{"compound": "the third transition state in the aqueous cleavage of the In-Sb bond of InCl2(H2O)-SbH2 (a cluster model of InSb) by HCl", "system": "3 further explicit waters, etchant at 1 mol/L, its parts already together, a path on which the metal first binds the new group; at this point: In-Sb breaks", "method": "ωB97M-V/SMD//B3LYP-D4", "WBI of the In–Sb bond to the leaving group": 0.10, "IAO charge on the central In atom [e]": 1.19, "IAO atomic charge on the departing Sb atom [e]": 0.36}
{"compound": "2nd TS of In-Sb scission in InSb wet etching (etchant H3PO4, water solvent, cluster model InCl2(H2O)-SbH2)", "system": "3 further explicit waters, etchant at 1 mol/L, a path on which the metal first binds the new group; at this point: 2 H transfers", "method": "ωB97M-V/SMD//B3LYP-D4", "WBI of the In–Sb bond to the leaving group": 0.83, "IAO charge on the central In atom [e]": 1.06, "IAO atomic charge on the departing Sb atom [e]": 0.50}
{"compound": "the first transition state in the aqueous cleavage of the In-Sb bond of InCl2(H2O)-SbH2 (a cluster model of InSb) by HBr", "system": "3 further explicit waters, etchant at 1 mol/L, its parts already together, a path on which the metal first binds the new group; at this point: In-Br forms", "method": "ωB97M-V/SMD//B3LYP-D4", "WBI of the In–Sb bond to the leaving group": 1, "IAO charge on the central In atom [e]": 0.84, "IAO atomic charge on the departing Sb atom [e]": 0.18, "In-Br Wiberg bond order (forming bond)": 0.25}
{"compound": "the second transition state in the aqueous cleavage of the In-Sb bond of InCl2(H2O)-SbH2 (a cluster model of InSb) by HCl", "system": "3 further explicit waters, etchant at 1 mol/L, its parts already together, a path on which the metal first binds the new group; at this point: 2 H transfers", "method": "ωB97M-V/SMD//B3LYP-D4", "WBI of the In–Sb bond to the leaving group": 0.82, "IAO charge on the central In atom [e]": 0.94, "IAO atomic charge on the departing Sb atom [e]": 0.44}